DFT results

Formula	Space group	Theory	Remark	Formation energy per atom [eV atom⁻¹]
Li<sub>3</sub>Ag<sub>3</sub>In<sub>2</sub>Al<sub>4</sub>Se<sub>12</sub>	I-4	LDA	doubtful: it includes the strain energy of another functional's geometry	-0.74
ordered Mg<sub>0.375</sub>Cd<sub>0.625</sub>S<sub>0.625</sub>Te<sub>0.375</sub>	P3m1	r2SCAN+rVV10+SOC	doubtful: it includes the strain energy of another functional's geometry	-0.94
In<sub>2</sub>HfZn<sub>3</sub>	P4/mmm	PET-OMAD-S (machine-learned potential)	-	0.01
AuGePSe	R3m	OFR2	-	-0.01
ZrTiFe4	F-43m	PBEsol	doubtful	-0.32
AgZnAsO<sub>4</sub>	I-4	r2SCAN	-	-1.22
Zn4S3Te	Pmm2	LDA	-	-0.53
Hf<sub>4</sub>Nb<sub>4</sub>ZnIn	Cmmm	HSE06	-	-0.11
MoNiGe2	P4mm	MS-B86bl	doubtful: it includes the strain energy of another functional's geometry	0.05
HfNi<sub>6</sub>Sn	P-6m2	rev-vdW-DF2	-	-0.34
CuAlSe2	R3m	rVV10	-	-0.53
Mg<sub>2</sub>YIr<sub>2</sub>	I4/mmm	MS0	-	-0.36
RbKS	P4/nmm	SevenNet-0+D3(BJ) (machine-learned potential)	-	-1.15
Ni<sub>2</sub>PbO<sub>4</sub>	Fd-3m	r2SCAN	-	-1.10
potassium lutetium sulfide (KLuS<sub>2</sub>)	R-3m	PET-OMAD-S (machine-learned potential)	-	-1.75
La<sub>6</sub>Zn<sub>4</sub>AlSn	I4/mmm	AM05	doubtful: it includes the strain energy of another functional's geometry	-0.32
Ba<sub>4</sub>AsSe<sub>2</sub>I	P2/m	PBEsol	-	-1.77
L12 Ni3Fe	Pm-3m	PBEsol	-	-0.08
AgCuGa<sub>2</sub>	I4/mmm	LDA	doubtful: it includes the strain energy of another functional's geometry	0.05
Mg<sub>4</sub>RhCu	I422	OFR2	doubtful: it includes the strain energy of another functional's geometry	-0.25
ordered Cd<sub>0.625</sub>Mg<sub>0.375</sub>Se<sub>0.5</sub>Te<sub>0.5</sub>	R3m	MACE-MPA-0 (machine-learned potential)	-	-0.74
Au2Ni2SnSb	I4mm	LDA	doubtful: it includes the strain energy of another functional's geometry	-0.12
TaNbGe3As	Cm	SOGGA	-	-0.21
TaSi	I4<sub>1</sub>md	LDA	-	-0.17